Computed values

| formula | symmetry | system | method | result |
|---|---|---|---|---|
| TaMoS2Se2 | P3m1 | at 1.5 GPa | PBE+D3(BJ) | volumetric change -2.711 % |
| Co<sub>5</sub>Cu | P-3m1 | +1.6% biaxial strain parallel to (0001), zero out-of-plane strain | PBE | magnetic moment per atom 1.38 μ_B/atom |